gaseous ZrHCl3 | PBE0-D3(BJ) | central-atom-to-ligand Zr-H distance 1.824 Å | central-atom-to-ligand Zr-Cl distance 2.316 Å | central Zr atomic charge from intrinsic atomic orbitals 1.24 e | QTAIM charge on the central Zr 2.30 e
gaseous ZrHCl2, name: dichlorohydridozirconium | ωB97X-D3(BJ) | d(Zr–H) 1.863 Å | r(Zr-Cl) (center to ligand) 2.335 Å | ∠Cl–Zr–Cl 126 deg | chlorine–zirconium–hydrogen angle 117 deg